formula, symmetry, theory, O 2p orbital occupancy per atom, VBM-referenced center of mass of the occupied O 2p partial DOS [eV]
SrEuO(BO3), Pnma, DFT (r2SCAN), 5.0, -2.89